compound & symmetry & case & functional & remark & result \\
\hline
Co$_{3}$Hf$_{2}$Sc & P$\bar{3}$m1 & - & r²SCAN + spin-orbit coupling & - & orbital moments (spins along c, Sc) -0.024 μB; orbital moments (spins along a, Sc) -0.022 μB \\
MnO$_{8}$Rh$_{2}$Te & P2/m & - & r²SCAN+U & - & log moment slope with log volume 1.13 \\
AuCrSrTe$_{3}$ & P2$_{1}$/m & Au-197 Moessbauer spectrometry & r²SCAN+rVV10 & - & quadrupole splitting (Au) 0.76 mm/s; field gradient Vzz (Au) 6.73 ×10²¹ V/m²; field gradient's asymmetry (Au) 0.61 \\
gallium antimonide & - & Sb vacancy (VSb) & HSE06 & further charges may be stable & transition level above valence band (+1/-1) 0.44 eV; transition level below conduction band (+1/-1) 0.43 eV \\
Al$_{2}$MnV$_{3}$ & P4mm & - & r²SCAN + spin-orbit coupling & - & magnetic anisotropy constant 0.12 MJ/m³; magnetic anisotropy energy 0.015 meV per magnetic atom \\
Nb$_{4}$PtTa$_{4}$ & I4/mmm & - & r2SCAN & - & field gradient Vzz (Pt) 24.4 ×10²¹ V/m²; field gradient's asymmetry (Pt) 0.00 \\
MnSe$_{4}$Te & C2/m & - & r²SCAN + spin-orbit coupling & - & orbital moments (spins along [1 0 −0.57], Mn) 0.041 μB \\
B$_{2}$NiTa & Pnma & p-type carriers & HSE06 + spin-orbit coupling & - & Seebeck coefficient at 600 K (doping 1e+20 per cm³) 9 μV/K \\
Al$_{2}$Sr$_{8}$Zn & C2/m & - & r2SCAN & - & field gradient Vzz (Zn) -1.22 ×10²¹ V/m²; field gradient's asymmetry (Zn) 0.32; quadrupole coupling size (Zn) 3.58 MHz; highest NQR line (Zn) 1.05 MHz; field gradient Vzz (Al) -1.52 ×10²¹ V/m²; field gradient's asymmetry (Al) 0.73 \\
Ag$_{2}$KS$_{4}$Sb & I$\bar{4}$2m & - & revTPSS & - & formation energy -0.34 eV per atom \\
Fd-3m ZrW2(111) on Fdd2 PdF4(100) & - & - & r²SCAN+rVV10 & - & interface dipole -7.59 eV \\
Bi$_{2}$S$_{8}$Sn$_{5}$ & P$\bar{3}$m1 & - & r²SCAN + spin-orbit coupling & The undoped crystal's own electrons and holes change the coefficient by 10 μV/K or more up to 10²⁰ per cm³ at 300 K, up to 10²⁰ at 600 K and up to 10²⁰ at 900 K, and the second set's often at heavier doping and lower temperature too. Those values hang on the overlap, and on giving electrons and holes the same relaxation time. r2SCAN can close a real gap. HSE06 gives these bands no gap & undoped conductivity over relaxation time (c, 300 K) 5.1 ×10¹⁸ per Ω m s; undoped conductivity over relaxation time (c, 600 K) 4.0 ×10¹⁸ per Ω m s; undoped conductivity over relaxation time (c, 900 K) 3.4 ×10¹⁸ per Ω m s \\
AuLi$_{3}$Se$_{2}$ & Ibam & - & r2SCAN & - & field gradient Vzz (Au) -45.1 ×10²¹ V/m²; field gradient's asymmetry (Au) 0.31; quadrupole coupling size (Au) 597 MHz; highest NQR line (Au) 303 MHz \\
Ag$_{2}$MnS$_{4}$Sn & I$\bar{4}$2m & - & r²SCAN + spin-orbit coupling & - & orbital moments (spins along [014], Mn) 0.004 μB; orbital moments (spins along a, Mn) 0.003 μB \\
Fe2NiPt6 & Fmmm & - & r²SCAN + spin-orbit coupling & - & orbital moments (spins along c, Fe) 0.062 μB; orbital moments (spins along c, Ni) -0.001 μB; orbital moments (spins along a, Fe) 0.062 μB; orbital moments (spins along a, Ni) 0.003 μB \\
TmAcWO6 & P312 & Mn on W's site, in the growth that favours it most & r²SCAN with HSE06 band edges & - & formation energy with Fermi level at valence band top (charge +2) 1.68 eV; formation energy with Fermi level at valence band top (charge +1) 2.19 eV; formation energy with Fermi level at valence band top (charge 0) 3.26 eV; formation energy with Fermi level at valence band top (charge -1) 4.68 eV; formation energy with Fermi level at valence band top (charge -2) 6.17 eV; formation energy with Fermi level at valence band top (charge -3) 10.46 eV \\
BaRh$_{2}$Si$_{9}$ & C2/c & negative charge carriers (e⁻) & r²SCAN + spin-orbit coupling & The undoped crystal's own electrons and holes change the coefficient by 10 μV/K or more up to 10¹⁹ per cm³ at 300 K, up to 10²⁰ at 600 K and up to 10²⁰ at 900 K, and the second set's often at heavier doping and lower temperature too. Those values, of which some even have their sign reversed, hang on the gap, and on giving electrons and holes the same relaxation time. HSE06 gives these bands a gap of 0.33 eV & Seebeck coefficient at 900 K (doping 1e+18 per cm³) 69 μV/K; Seebeck coefficient at 900 K (doping 1e+19 per cm³) 58 μV/K; Seebeck coefficient at 900 K (doping 1e+20 per cm³) -45 μV/K \\
barium tetratitanate & Pmmn & Al replacing Ti (AlTi), 4e site at (0.25, 0.54, 0.69), most favorable growth conditions for the defect & r²SCAN with HSE06 band edges & further charges may be stable & formation energy with Fermi level in mid gap 0.75 eV \\
ferroelectric LiNbO3 & R3c & interstitial Nb & r²SCAN with HSE06 band edges & - & unpaired electrons (charge +1) 0.00 \\
Eu5Zr3S12 & P-62m & - & r2SCAN & - & electrons per atom (filled shells, Eu 5d) 1.6; electrons per atom (filled shells, Eu 4f) 6.7; band centre from the Fermi level (filled shells, Eu 4f) -0.47 eV; electrons per atom (filled shells, Zr 4d) 2.5; electrons per atom (filled shells, S 3p) 4.7; band centre from the Fermi level (filled shells, S 3p) -2.73 eV \\
AuLaSb & P3m1 & - & r²SCAN+rVV10 & - & quadrupole coupling size (Au) 120 MHz; highest NQR line (Au) 59.8 MHz \\
GaAs0.9375P0.0625/In0.4375Al0.5625P on GaAs(001) & - & - & HSE06 + spin-orbit coupling & - & electron barrier from the first layer into the second 0.119 eV \\
AuPd$_{5}$ & C2/m & Au-197 Moessbauer spectrometry & r2SCAN & - & quadrupole splitting (Au) -0.08 mm/s; field gradient Vzz (Au) -0.71 ×10²¹ V/m²; field gradient's asymmetry (Au) 0.36 \\
ordered W$_{0.5}$Mo$_{0.5}$Se$_{1.5}$S$_{0.5}$ & P$\bar{6}$m2 & p-type carriers & r²SCAN + spin-orbit coupling & The undoped crystal's own electrons and holes change the coefficient by 10 μV/K or more up to 10¹⁸ per cm³ at 600 K and up to 10¹⁹ at 900 K, and the second set's often at heavier doping and lower temperature too. Those values, of which some even have their sign reversed, hang on the gap, and on giving electrons and holes the same relaxation time. r2SCAN usually makes a gap too narrow. HSE06 gives these bands a gap of 0.79 eV & highest power factor over relaxation time (300 K) 3.8 ×10¹⁰ W/(m K² s); highest power factor over relaxation time (600 K) 12 ×10¹⁰ W/(m K² s); highest power factor over relaxation time (900 K) 25 ×10¹⁰ W/(m K² s) \\